At the HISS level, rhombohedral Sc4Ir2Pt (R-3m, No. 166) shows a calculated energy gap of 0.00 eV.

According to r²SCAN, KBaBi (F-43m) has an average electron effective mass of 0.21 m_0.

At the GGA-PBEsol level, YTiAl (P4/nmm) shows an electron-phonon resistivity at 300 K of 105.4 μΩ·cm.

At the LDA level, tetragonal ZnSiN2 (zinc silicon nitride) (I-42d, No. 122) shows an average electron effective mass of 0.38 m_0.